DFT results

* manganoquadratite (AgMnAsS3): r2SCAN Bader volume averaged over Ag sites 19.4 Å3, Bader volume averaged over Mn sites 12.0 Å3, Bader volume averaged over As sites 17.8 Å3, Bader volume averaged over S sites 23.2 Å3
* NaSrRhH6 [F-43m, no. 216]: r2SCAN Bader volume averaged over Na sites 9.4 Å3, Bader volume averaged over Sr sites 18.3 Å3, Bader volume averaged over Rh sites 17.6 Å3, Bader volume averaged over H sites 9.6 Å3